Calculated properties

| compound | symmetry | case | theory | result |
|---|---|---|---|---|
| EuAsO4 | I41/amd | (100) face, top layer O, then EuAsO2 | r2SCAN | outward displacement of the outermost O atoms relative to the slab centre -0.02 angstrom |
| Mg2ZnN2 | I4/mmm | (110) face, top layer Mg2ZnN2, then Mg2ZnN2 | r2SCAN | outward displacement of the outermost Mg atoms relative to the slab centre -0.07 angstrom; outward displacement of the outermost Zn atoms relative to the slab centre 0.21 angstrom; outward displacement of the outermost N atoms relative to the slab centre 0.01 angstrom |
| BaAu2GeSe4 | I222 | (001) face, top layer AuSe2, then BaGe | r2SCAN+rVV10 | outward displacement of the outermost Se atoms relative to the slab centre 0.08 angstrom; outward displacement of the outermost Au atoms relative to the slab centre 0.03 angstrom |
| orthorhombic SnSe | Pnma | (101) face, top layer a half layer of Sn, then Sn | r2SCAN+rVV10 | outward displacement of the outermost Sn atoms relative to the slab centre -0.63 angstrom |
| AuGa2 | Fm-3m | (110) face, top layer a half layer of AuGa2, then AuGa2 | r2SCAN | outward displacement of the outermost Au atoms relative to the slab centre -0.33 angstrom; outward displacement of the outermost Ga atoms relative to the slab centre -0.28 angstrom |
| orthorhombic Sb2O3 | Pccn | (010) face, top layer O, then Sb | r2SCAN | outward displacement of the outermost O atoms relative to the slab centre -0.01 angstrom |
| ZrNiP2 | P4/nmm | (112) face, top layer P, then Zr | r2SCAN | outward displacement of the outermost P atoms relative to the slab centre 0.00 angstrom |
| nitratine (NaNO3) | - | (10-11) face, top layer a half layer of NaO2, then NO | r2SCAN | outward displacement of the outermost Na atoms relative to the slab centre -0.16 angstrom |
| AgMnSnS4 | Imma | (011) face, top layer a half layer of Sn, then Ag | r2SCAN | outward displacement of the outermost Sn atoms relative to the slab centre 0.02 angstrom |
| Cd2ZnO3 | Imm2 | (100) surface, ending in Cd2ZnO3 over Cd2ZnO3 | r2SCAN | outward displacement of the outermost Zn atoms relative to the slab centre -0.38 angstrom; outward displacement of the outermost Cd atoms relative to the slab centre -0.14 angstrom |
| Ca4Ti3O10 | Pbca | (010) face, top layer 3 O, then 2 Ca | r2SCAN | outward displacement of the outermost O atoms relative to the slab centre -0.21 angstrom |
| ScMgNi | Cmcm | (001) surface, ending in half a plane of ScMgNi over ScMgNi | r2SCAN | outward displacement of the outermost Mg atoms relative to the slab centre -0.15 angstrom; outward displacement of the outermost Ni atoms relative to the slab centre 0.03 angstrom; outward displacement of the outermost Sc atoms relative to the slab centre -0.01 angstrom |